Relaxed structures from a DFT study of C on O's site next to C on O's site in Al2O3 (R-3c)

They can include metastable forms, forms that only their symmetry keeps from distorting, and reference structures, such as a clean host or a free molecule. Many lattices were held, and may come from another functional. Learned potentials proposed many of the starting structures, and made any amorphous part.

A supercell with the defect (76 Al, 2 C and 112 O atoms, net moment 2 μB), relaxed in HSE06:
190
Lattice="4.7596 10.9917 -4.3321 7.1393 -9.6178 -4.3321 -11.8989 -1.374 -4.3321" pbc="T T T"
Al -0.003 0.003 -11.094
Al 0.005 -2.744 -10.598
Al -2.366 1.397 -10.609
Al 2.389 1.373 -10.596
O 1.659 -2.864 -9.751
O -0.702 -1.261 -9.781
O -3.296 0.038 -9.77
O 1.485 -0.007 -9.756
O -0.697 1.285 -9.802
O -3.103 2.887 -9.777
O -0.919 4.124 -9.751
O -3.111 5.392 -9.753
O -3.117 -5.356 -9.736
O -0.926 -4.112 -9.747
O -3.11 -2.798 -9.673
O 4.039 -1.268 -9.737
O 6.219 -0.003 -9.742
O 4.035 1.258 -9.746
O 1.657 2.849 -9.748
Al -4.766 -5.482 -8.893
Al 0 -5.494 -8.912
Al 2.403 -1.39 -8.904
Al 7.136 -1.374 -8.885
Al -2.33 -1.275 -8.882
Al 0.001 2.748 -8.918
Al 4.771 2.742 -8.911
Al -4.761 2.799 -8.928
Al -2.395 6.867 -8.893
Al 0.081 0.005 -8.466
Al -4.76 -8.234 -8.425
Al -2.385 -4.108 -8.414
Al 2.398 -4.134 -8.436
Al 4.767 0.003 -8.418
Al 9.513 0.005 -8.427
Al -4.811 0.104 -8.437
Al -2.38 4.125 -8.428
Al 2.378 4.09 -8.419
Al -4.763 8.242 -8.427
O -1.512 -0.078 -7.698
O -4.045 1.623 -7.67
O -3.834 -9.617 -7.597
O -1.659 -8.353 -7.578
O -6.411 -8.344 -7.602
O 0.726 -6.762 -7.584
O -4.028 -6.749 -7.58
O -6.215 -5.487 -7.582
O -1.456 -5.491 -7.575
O 3.312 -5.508 -7.591
O 0.755 -4.255 -7.589
O -4.033 -4.213 -7.555
O 5.493 -4.234 -7.575
O -1.587 -2.671 -7.561
O -6.426 -2.63 -7.567
O 3.13 -2.646 -7.584
O 7.873 -2.622 -7.553
O 0.964 -1.388 -7.591
O 5.69 -1.363 -7.567
O 10.433 -1.366 -7.582
O -6.468 -0.082 -7.585
O 3.122 -0.113 -7.574
O 7.871 -0.102 -7.571
O 0.753 1.49 -7.589
O 5.496 1.489 -7.583
O 10.248 1.493 -7.604
O -1.452 2.741 -7.6
O 3.308 2.739 -7.578
O -6.243 2.771 -7.584
O 8.064 2.758 -7.601
O 0.728 3.998 -7.577
O 5.489 4.011 -7.592
O -4.033 4.054 -7.593
O -6.422 5.616 -7.583
O -1.654 5.594 -7.568
O 3.108 5.581 -7.568
O -3.845 6.873 -7.578
O -6.412 8.135 -7.597
O -4.031 9.727 -7.582
O 0.919 6.834 -7.531
O -1.66 8.098 -7.538
C -3.846 -1.006 -7.133
Al -2.363 1.307 -6.856
Al 2.385 -6.885 -6.759
Al -7.137 -6.86 -6.745
Al -2.378 -6.87 -6.734
Al -4.805 -2.755 -6.659
Al 0.095 -2.78 -6.748
Al 4.776 -2.744 -6.734
Al 9.525 -2.735 -6.728
Al -7.166 1.396 -6.737
Al 2.385 1.371 -6.734
Al 7.151 1.391 -6.742
Al -4.766 5.502 -6.745
Al -0.007 5.468 -6.719
Al 4.761 5.49 -6.735
Al -2.385 9.606 -6.732
Al 2.38 -9.632 -6.272
Al 0.004 -5.514 -6.257
Al 4.764 -5.489 -6.26
Al 2.404 -1.37 -6.257
Al -4.757 2.74 -6.277
Al -0.014 2.724 -6.27
Al -9.537 2.766 -6.252
Al 4.751 2.751 -6.264
Al 7.14 6.877 -6.264
Al -4.753 -5.5 -6.247
Al -2.244 -1.671 -6.178
Al -7.182 -1.377 -6.246
Al 7.152 -1.346 -6.225
Al -2.374 6.861 -6.247
Al 2.366 6.861 -6.228
C -3.488 -0.197 -6.012
O 4.028 -9.73 -5.43
O 1.66 -8.138 -5.434
O 6.403 -8.135 -5.435
O -0.916 -6.882 -5.415
O 3.841 -6.875 -5.439
O -3.103 -5.641 -5.401
O 1.66 -5.614 -5.423
O 6.411 -5.601 -5.412
O -5.501 -4.048 -5.389
O -0.712 -4.03 -5.401
O 4.042 -4.008 -5.415
O -8.096 -2.762 -5.412
O 1.49 -2.764 -5.422
O 6.223 -2.732 -5.404
O -10.26 -1.483 -5.419
O -0.656 -1.53 -5.399
O 4.041 -1.479 -5.409
O -7.898 0.118 -5.412
O 1.647 0.105 -5.416
O 6.418 0.138 -5.392
O -0.968 1.329 -5.43
O -10.452 1.38 -5.415
O -5.738 1.393 -5.421
O 3.83 1.376 -5.415
O -3.111 2.597 -5.415
O 1.634 2.626 -5.41
O -7.898 2.652 -5.41
O 6.398 2.668 -5.435
O -5.486 4.23 -5.422
O -0.732 4.212 -5.415
O 4.022 4.233 -5.415
O -3.298 5.489 -5.412
O 1.452 5.484 -5.391
O 6.207 5.512 -5.427
O -0.729 6.745 -5.386
O 4.021 6.755 -5.409
O 1.645 8.354 -5.403
O 6.394 8.352 -5.423
O 3.828 9.621 -5.429
O -3.294 -2.878 -5.328
O -5.636 -1.588 -5.301
Al 4.756 -8.244 -4.587
Al 2.396 -4.133 -4.576
Al -9.534 0 -4.573
Al -4.866 -0.049 -4.595
Al -0.004 -0.007 -4.577
Al 4.762 0.012 -4.557
Al -2.379 4.117 -4.584
Al 2.372 4.112 -4.566
Al 4.752 8.247 -4.578
Al -2.362 -4.197 -4.52
Al 2.381 -6.867 -4.106
Al 0.012 -2.771 -4.076
Al 4.759 -2.737 -4.086
Al -7.161 1.383 -4.095
Al -2.371 1.431 -4.088
Al 2.371 1.371 -4.09
Al 0.003 5.503 -4.073
Al 4.742 5.503 -4.085
Al -4.768 -2.794 -4.042
O 3.112 -5.381 -3.263
O 3.103 -2.86 -3.252
O -1.505 -0.013 -3.311
O -4.025 1.234 -3.301
O 0.708 1.257 -3.257
O -1.64 2.87 -3.251
O 0.926 -4.131 -3.249
O -1.643 -2.88 -3.233
O -4.045 -1.286 -3.244
O 0.717 -1.265 -3.245
O -6.235 0.003 -3.242
O 3.28 -0.004 -3.246
O 3.084 2.866 -3.248
O 0.914 4.127 -3.236
O 3.095 5.392 -3.242
Al -2.392 -1.385 -2.416
Al 2.366 -1.38 -2.404
Al 0.003 2.75 -2.4
Al -0.003 -0.003 -1.929

A supercell with the defect (76 Al, 2 C and 112 O atoms), relaxed in HSE06:
190
Lattice="4.7596 10.9917 -4.3321 7.1393 -9.6178 -4.3321 -11.8989 -1.374 -4.3321" pbc="T T T"
Al 0.001 0.005 -11.07
Al -0.005 -2.748 -10.583
Al -2.379 1.386 -10.602
Al 2.378 1.381 -10.588
O 1.648 -2.861 -9.751
O -3.318 0.018 -9.759
O 6.22 -0.006 -9.764
O 4.03 1.2 -9.77
O -0.722 1.274 -9.756
O -3.119 2.864 -9.763
O -3.116 5.381 -9.755
O -3.103 -5.381 -9.72
O -0.923 -4.124 -9.728
O -3.108 -2.853 -9.744
O -0.732 -1.257 -9.749
O 4.023 -1.281 -9.746
O 1.46 0.005 -9.746
O 1.7 2.877 -9.734
O -0.918 4.123 -9.746
Al 4.993 2.484 -9.029
Al -4.762 -5.488 -8.9
Al 0.012 -5.501 -8.897
Al -2.388 -1.367 -8.911
Al 2.363 -1.384 -8.905
Al 7.137 -1.37 -8.901
Al -4.787 2.75 -8.94
Al 0.013 2.758 -8.895
Al -2.387 6.863 -8.91
Al -4.762 -8.243 -8.428
Al -2.368 -4.131 -8.402
Al 2.393 -4.126 -8.437
Al 4.731 -0.078 -8.417
Al -4.772 -0.004 -8.436
Al -0.009 0 -8.428
Al 9.519 0.003 -8.422
Al -2.39 4.116 -8.432
Al -4.761 8.244 -8.426
Al 2.431 4.071 -8.303
C 5.193 4.203 -8.045
O -3.826 -9.605 -7.574
O -6.408 -8.352 -7.585
O -4.048 -6.757 -7.578
O 0.767 -6.761 -7.6
O -6.212 -5.487 -7.578
O 3.343 -5.505 -7.634
O -4.024 -4.236 -7.574
O 0.736 -4.224 -7.595
O 5.497 -4.229 -7.581
O -6.408 -2.63 -7.582
O -1.651 -2.638 -7.578
O 3.115 -2.649 -7.583
O 7.864 -2.624 -7.57
O -3.842 -1.377 -7.596
O 0.917 -1.379 -7.589
O 5.682 -1.383 -7.576
O 10.438 -1.365 -7.566
O -6.413 -0.105 -7.582
O -1.66 -0.116 -7.601
O 3.098 -0.141 -7.572
O 7.862 -0.097 -7.583
O 5.487 1.446 -7.613
O -4.048 1.486 -7.616
O 0.701 1.472 -7.573
O 10.249 1.491 -7.583
O -6.227 2.75 -7.588
O -1.467 2.747 -7.591
O 8.055 2.761 -7.614
O -4.045 4.011 -7.601
O 0.719 4.004 -7.566
O -6.419 5.609 -7.577
O -1.661 5.603 -7.587
O -3.842 6.872 -7.585
O 0.879 6.888 -7.572
O -6.409 8.137 -7.576
O -1.657 8.128 -7.591
O -4.03 9.738 -7.587
O -1.616 -8.317 -7.515
O -1.435 -5.519 -7.533
O 2.99 5.682 -7.477
O 3.186 2.658 -7.437
Al 2.438 -6.886 -6.803
Al -2.39 1.368 -6.766
Al -2.371 9.602 -6.763
Al -7.139 -6.863 -6.746
Al -2.44 -6.844 -6.737
Al 4.767 -2.756 -6.73
Al -4.756 -2.747 -6.743
Al -0.001 -2.742 -6.736
Al 9.512 -2.739 -6.722
Al 2.323 1.315 -6.691
Al -7.141 1.378 -6.737
Al 7.13 1.401 -6.748
Al -4.764 5.495 -6.748
Al -0.013 5.497 -6.736
Al 4.678 5.567 -6.701
Al 4.782 -5.489 -6.276
Al -7.143 -1.373 -6.254
Al -2.376 -1.386 -6.264
Al 2.386 -1.394 -6.259
Al 7.143 -1.359 -6.253
Al -4.761 2.752 -6.282
Al 4.634 2.765 -6.276
Al -2.383 6.862 -6.264
Al 7.126 6.863 -6.273
Al -4.762 -5.487 -6.245
Al 0.112 -5.459 -6.249
Al -0.012 2.748 -6.248
Al -9.517 2.755 -6.238
Al 2.333 6.887 -6.228
O 1.78 -8.202 -5.531
O 1.826 -5.538 -5.544
O -3.104 0.103 -5.451
O -3.104 2.63 -5.45
O 6.355 2.673 -5.494
O 4.065 -9.743 -5.436
O 6.425 -8.134 -5.412
O 3.891 -6.88 -5.449
O -3.086 -5.619 -5.419
O 6.421 -5.605 -5.415
O -5.495 -4.009 -5.419
O -0.715 -3.984 -5.408
O 4.069 -3.997 -5.419
O -3.302 -2.758 -5.418
O -8.061 -2.749 -5.414
O 1.466 -2.745 -5.421
O 6.231 -2.733 -5.408
O -10.246 -1.488 -5.408
O -5.485 -1.487 -5.425
O -0.726 -1.478 -5.422
O 4.035 -1.486 -5.413
O -7.869 0.117 -5.402
O 1.644 0.088 -5.408
O 6.402 0.129 -5.42
O -10.43 1.378 -5.392
O -5.679 1.375 -5.435
O -0.924 1.363 -5.422
O 3.821 1.355 -5.376
O -7.865 2.638 -5.401
O -5.486 4.234 -5.426
O -0.74 4.238 -5.42
O 3.986 4.249 -5.371
O -3.303 5.494 -5.432
O 1.424 5.503 -5.379
O 6.187 5.494 -5.437
O -0.742 6.765 -5.409
O 4.005 6.781 -5.384
O 1.644 8.367 -5.403
O 6.413 8.353 -5.411
O 3.849 9.617 -5.412
O 1.601 2.62 -5.35
C -0.492 -6.684 -4.798
Al 4.77 -8.251 -4.586
Al -2.377 -4.138 -4.553
Al 2.412 -4.103 -4.585
Al -9.518 -0.005 -4.57
Al -4.747 0.006 -4.614
Al 0.001 -0.007 -4.569
Al 4.753 0.001 -4.565
Al -2.379 4.116 -4.594
Al 4.763 8.25 -4.562
Al 2.344 4.119 -4.544
Al 2.418 -6.832 -4.179
Al -4.763 -2.751 -4.102
Al -0.001 -2.745 -4.094
Al 4.771 -2.74 -4.09
Al -7.126 1.379 -4.088
Al -2.352 1.37 -4.124
Al 2.38 1.377 -4.065
Al -0.005 5.505 -4.083
Al 4.735 5.495 -4.075
O 3.121 -5.372 -3.266
O 3.118 -2.855 -3.254
O -4.008 -1.273 -3.268
O -6.205 -0.015 -3.274
O -1.445 -0.001 -3.259
O -3.993 1.246 -3.314
O -1.63 2.856 -3.269
O 0.923 -4.092 -3.242
O -1.652 -2.845 -3.248
O 0.733 -1.263 -3.247
O 3.3 -0.003 -3.232
O 0.734 1.253 -3.23
O 3.1 2.862 -3.221
O 0.916 4.132 -3.223
O 3.095 5.392 -3.22
Al -2.348 -1.376 -2.413
Al 2.38 -1.382 -2.405
Al 0.004 2.744 -2.406
Al -4.692 -0.055 -1.996
Al 0.01 -0.002 -1.925
